Computed values

r²SCAN+rVV10 with HSE06 band edges run on indium(110) [I4/mmm]/HgCdO2(100) [C2/m] interface (remark: this method failed a lab check: a barrier's change between two metals on one substrate) finished: electron barrier = -0.0688 eV, hole barrier = 1.92 eV
r²SCAN+rVV10 with HSE06 band edges run on Pbam PbZrO3(100) on R-3m B6P(10-11) finished: valence offset (film less substrate) = 0.408 eV, conduction offset (film less substrate) = 0.739 eV
r²SCAN+rVV10 run on scandium diboride (10-11) [P6/mmm] on ZrNi3(0001) [P6_3/mmc] finished: work of separation = 3.91 J/m², shortest distance across = 2.12 Å, contact potential = -0.888 eV
r²SCAN+rVV10 run on cadmium(0001)–zinc fluoride (110) interface finished: spacing = 2.14 Å
r²SCAN+rVV10 with HSE06 band edges run on indium(101)–monolayer α-In2Se3 (tetrahedral indium down) interface (remark: this method failed a lab check: a barrier's change between two contacts, against spectra) finished: electron barrier = 0.180 eV, hole barrier = 1.36 eV
r²SCAN+rVV10 run on copper tantalum selenide (110) [P-43m] on iron disulfide (100) [Pa-3], fit 2 finished: work of separation = 0.714 J/m², shortest distance across = 2.17 Å, interface dipole = -0.237 eV
r²SCAN+rVV10 run on I4/mmm Mn2Au(001) on Pnma BaBr2(100), fit 2 (remark: this method failed a lab check: work of separation) finished: work of separation = 0.583 J/m²
r²SCAN+rVV10 run on BiCuS2(001) [Pnma] on tantalum oxynitride (111) [P2_1/c] finished: work of separation = 0.740 J/m², shortest distance across = 1.99 Å, interface dipole = -0.104 eV
r²SCAN+rVV10 run on AlGa3N4(010) [Cm] [wurtzite (11-20)] on InGa3N4(010) [Cm] [wurtzite (11-20)] finished: work of separation = 3.97 J/m², shortest distance across = 1.93 Å, interface dipole = 0.141 eV
r²SCAN+rVV10 run on thallium(I) oxide (0001) [R-3m] on titanium dioxide (100) [P4_2/mnm] finished: work of separation = 0.298 J/m², shortest distance across = 3.17 Å, interface dipole = -0.687 eV
r²SCAN+rVV10 with HSE06 band edges run on Os(0001) on Ga2O3(010) (β-gallia structure) finished: electron barrier = 1.13 eV
r²SCAN+rVV10 with HSE06 band edges run on barium peroxide (001) [I4/mmm]/gallium nitride (110) [F-43m] interface finished: valence offset (film less substrate) = -0.673 eV, conduction offset (film less substrate) = 0.180 eV
r²SCAN+rVV10 run on indium monoselenide (0001) [P6_3/mmc] on silver gallium selenide (110) [I-42d] finished: work of separation = 0.191 J/m², shortest distance across = 3.36 Å, interface dipole = -0.00512 eV
r²SCAN+rVV10 run on Ibam Ba2ZnAs2(110) on P42/mnm MgF2(110) finished: work of separation = 0.338 J/m², shortest distance across = 2.65 Å, interface dipole = -0.779 eV
r²SCAN+rVV10 run on Na2PtO2(011) [Immm] on zinc silicon nitride (100) [Pna2_1] finished: work of separation = 1.73 J/m², shortest distance across = 1.80 Å, interface dipole = -4.23 eV
r²SCAN+rVV10 with HSE06 band edges run on lithium fluoride (100) [Fm-3m]/rubidium chloride (100) [Fm-3m] interface finished: valence offset (film less substrate) = -2.65 eV, conduction offset (film less substrate) = 2.91 eV
r²SCAN+rVV10 run on silicon(100) [Fd-3m] on carbon(100) [Fd-3m], fit 4 finished: shortest distance across = 1.89 Å
r²SCAN+rVV10 with HSE06 band edges run on NbAu2(10-10) [P6/mmm]/IGZO(11-20) [R3m] interface (remark: this method failed a lab check: a barrier's change between two metals on one substrate) finished: electron barrier = -0.0710 eV, hole barrier = 3.06 eV
r²SCAN+rVV10 run on Fm-3m Al(111) on P-3m1 TiTe2(0001) finished: work of separation = 0.602 J/m², shortest distance across = 2.85 Å, contact potential = -0.868 eV
r²SCAN+rVV10 run on I4/mcm Co2B(101) on P63/mmc Zr(10-10) finished: work of separation = 4.84 J/m², shortest distance across = 2.35 Å, contact potential = 0.588 eV
a dielectric-dependent hybrid with spin–orbit coupling run on strontium stannate/yttrium scandate heterostructure (substrate: YScO3(001)) (remark: this method failed a lab check: barrier for electrons) finished: electron barrier from the first layer into the second = 3.03 eV
r²SCAN+rVV10 run on AlGaN2(010) [Pmc2_1] [wurtzite (10-10)] on germanium monosulfide (100) [Pnma] finished: work of separation = 1.22 J/m², shortest distance across = 1.96 Å, interface dipole = 0.0822 eV
r2SCAN run on Pt3In7 (No. 229) finished: work of adhesion to MgO(001) by r2SCAN = 0.38 J/m², wetting ratio with MgO(001) by r2SCAN = 0.20
r2SCAN run on wurtzite zinc monoxide (No. 186), (11-20) surface plane finished: surface energy = 1.2 J/m²